Computed values

compound & symmetry & method & density of states within about 0.2 eV of the Fermi level [states/eV per atom] & Drude plasma energy (mean over directions) [eV] & Drude plasma energy (in the basal plane) [eV] & Drude plasma energy (along c) [eV] & resistivity times mean free path, ρλ (mean over directions) [10⁻¹⁶ Ω m²] & resistivity times mean free path, ρλ (in the basal plane) [10⁻¹⁶ Ω m²] \\
\hline
HfN$_{3}$Ti$_{2}$ & P-3m1 & DFT (PBE) & 0.366 & 6.482 & 6.524 & 6.397 & 8.110 & 7.694 \\